First-principles data

Mg2AsCl (No. 160) by PW91 => ΔHf -0.88 eV atom⁻¹
ZnCdSiO4 (No. 74) by DFT (PBEsol) => V/N 10.9 Å³ per atom